[r²SCAN+rVV10] Au1 Y1 Zn4 [#216], lattice parameters set to YRhZn4 values: density of electronic states g(E) within roughly 0.2 eV on either side of the Fermi level = 0.523 states/eV per atom
[MS-PBEl] Fe5 Mn2 Ti1 [#139], pressurized to 10 GPa (remark: doubtful): density of electronic states g(E) within roughly 0.2 eV on either side of the Fermi level = 0.739 states/eV per atom, spin polarization P close to the Fermi level = -0.25 %, maximum site-projected spin moment = 1.627 Bohr magnetons
[HSE06] In2 Pd1 [#140] (remark: doubtful): density of electronic states g(E) within roughly 0.2 eV on either side of the Fermi level = 0.324 states/eV per atom
[PBEsol] Ni7 Si1 [#225], +2.4% uniaxial strain parallel to [111]: density of electronic states g(E) within roughly 0.2 eV on either side of the Fermi level = 1.276 states/eV per atom, spin polarization P close to the Fermi level = -63.60 %, maximum site-projected spin moment = 0.602 Bohr magnetons, strain-induced change in total energy = 5.908 meV atom⁻¹, uniaxial stress σ (positive in tension) = 7.817 GPa
[r2SCAN] Mo6IrRh [Pm-3]: density of electronic states g(E) within roughly 0.2 eV on either side of the Fermi level = 1.194 states/eV per atom
[AM05] Fe1 V1 [#129]: density of electronic states g(E) within roughly 0.2 eV on either side of the Fermi level = 0.603 states/eV per atom, average electron speed at the Fermi level = 3.446 10⁵ m/s, spin polarization P close to the Fermi level = 4.71 %, maximum site-projected spin moment = 1.942 Bohr magnetons; vs measured: Fe1 V1 (Pm-3m): ordered moment 0.9 μB (for Fe, ordered alloy, sublattice average, slight atomic disorder, neutron diffraction)
[r²SCAN+SOC] TiPt2Al5 [I4/mmm]: density of electronic states g(E) within roughly 0.2 eV on either side of the Fermi level = 0.283 states/eV per atom
[HSE06] Al2 Co4 Ta1 W1 [#123]: density of electronic states g(E) within roughly 0.2 eV on either side of the Fermi level = 0.168 states/eV per atom, spin polarization P close to the Fermi level = 92.49 %, maximum site-projected spin moment = 1.432 Bohr magnetons